DFT results

rev-vdW-DF2 run on Zn(C2H5)(acac) on Ni(111), acac: acetylacetonate (remark: some starts fell apart, so it may be short-lived) finished: Zn-O bond length within the adsorbate = 2.20 Å